Simulation summary

orthorhombic manganese monotelluride (MnTe) (space group Cmc2_1), -1.2% biaxial strain in the (100) plane / SevenNet-0+D3(BJ) (machine-learned potential) / highest zone-centre vibration of the computed cell 184.6 cm⁻¹
monoclinic CdZnHg2Se3Te (space group Cm) / r²SCAN / highest zone-centre vibration of the computed cell 188.8 cm⁻¹ / energy of mixing from CdZn3Se3Te and CdHg3Se3Te in the Cm structure 9.529 meV/atom
orthorhombic Cu2CdSnTe2S2 (space group Fmm2) / vdW-DF2 / highest zone-centre vibration of the computed cell 232.8 cm⁻¹
monoclinic In4As3P (space group Cm) / r²SCAN / highest zone-centre vibration of the computed cell 301.7 cm⁻¹ / energy of mixing from InP and InAs in the P63mc structure 4.453 meV/atom
Na2ClBr (space group P-4m2) / PET-OMAD-S (machine-learned potential) / highest zone-centre vibration of the computed cell 197.2 cm⁻¹
Cd2SiO4 (space group Pbam) / GGA-PBEsol / highest zone-centre vibration of the computed cell 756.4 cm⁻¹
gallium(III) antimonide (GaSb) / GGA-PBEsol / highest zone-centre vibration of the computed cell 219.3 cm⁻¹
orthorhombic intermetallic ScAgSn (space group Imm2), on the lattice of ScAgGa / PET-OMat-S (machine-learned potential) / highest zone-centre vibration of the computed cell 260.8 cm⁻¹